According to GGA-PBEsol, substitutional Si on the Ga site (SiGa) in A15 GaNb₃ (space group Pm-3n) (1 in 8) has a unit cell dimension a of 5.109 Å, an average distance from the dopant site to its 12 nearest neighbors of 2.815 Å and a ΔV/V (per-atom volumes) of -0.374 %.
At the GGA-PBEsol level, substitutional Zr on the Hf site (ZrHf) in HfPdSi (space group Pnma) (12.5% Zr) shows a unit cell dimension a of 6.536 Å, a lattice parameter b of 3.846 Å, a unit cell dimension c of 7.531 Å, an average distance from the dopant site to its 15 nearest neighbors of 3.028 Å and a ΔV/V (per-atom volumes) of 0.297 %.